triclinic Zn₂MnNbO₆ (space group P1) by r2SCAN+U => hydrostatic pressure coefficient of the energy gap -27.2 meV/GPa, calculated dE_g/d ln V 4.33 eV, calculated derivative of the smallest direct gap with respect to ln V 4.41 eV, d ln μ/d ln V of the magnetic moment μ 0.29, bulk modulus under hydrostatic loading 159 GPa
tetragonal calcium hexafluoroarsenate (Ca(AsF₆)₂) (space group P4̄m2) by r2SCAN+rVV10 => hydrostatic pressure coefficient of the energy gap -34.3 meV/GPa, calculated dE_g/d ln V 0.64 eV, calculated derivative of the smallest direct gap with respect to ln V 0.75 eV, bulk modulus under hydrostatic loading 18.5 GPa